First-principles data

| compound | system | method | result |
|---|---|---|---|
| gaseous ZrF4(CO) | - | PBE0-D3(BJ) | dipole moment 2.26 D; HOMO energy -11.51 eV; calculated HOMO-LUMO gap 9.48 eV; zero-point energy 39.2 kJ/mol; standard entropy at 298 K 399 J/(mol K); harmonic wavenumber of the strongest infrared band 663 cm-1 |
| gaseous AlH(NMe2) | name: (dimethylamido)hydridoaluminium | ωB97M-V without VV10//ωB97X-D3(BJ) | dipole moment 0.92 D |